According to r²SCAN, TlHgF3 in Pm-3m (remark: doubtful: two programs disagree under PBEsol) has a mean atomic volume of 18.7 Å³/atom.
At the SevenNet-0 (machine-learned potential) level, YRh2GaGe (yttrium rhodium gallium germanide) in P4/nmm shows a mean atomic volume of 17.9 Å³/atom.